Within CCSD(T)//ωB97X-D3(BJ), gaseous Mo(CO)2 (name: dicarbonylmolybdenum) (remark: a ground state's spin is unsure) is found to have an EA_adiab of 1.46 eV.
Ba-doped antipolar orthorhombic Pbca Hf0.5Zr0.5O2 with 3.12% Ba on the cation sites and 1.56% charge-compensating O vacancies on the O sites (clamped to the polar phase's (111) plane at -3% biaxial strain, in its own lowest orientation, one quasi-random Zr16Hf15BaO63 cell) was studied in r2SCAN+rVV10, where its effective number of nearest neighbors of O equals 3.3 and its mean O bond length equals 2.118 Å.
Within r2SCAN-D4/SMD//B3LYP-D4, Ge-Si bond oxidation in an aqueous medium with HO2⁻ as the oxidant (SiGe represented by a Ge(SiH3)F2-SiH3 cluster) (3 further explicit waters, etchant at 1 mol/L, multistep oxidation) (remark: this method missed its lab check; no saddle was found, so a constrained structure stands in for it) is found to have a relative Gibbs energy of TS1 (Ge-O formation, 25 °C, separated reactants taken as zero) of 13.7 kJ mol⁻¹ and a Gibbs free energy of TS3 (Ge-Si bond cleavage) relative to the separated reactants at 25 °C of -11.8 kJ mol⁻¹.
Within HISS, interstitial H near the interface of pseudomorphic Ge on Si(001) (5.8 Å into the Ge from interface 1, bonded to 2 Ge at charge +1, bonded to 1 Ge at charge -1) (remark: one site in one model; shallow levels aren't counted) is found to have a stable charge state q for E_F = E_V (Ge) of 1 e and an equilibrium defect charge for the Fermi level at E_C of Ge of -1 e.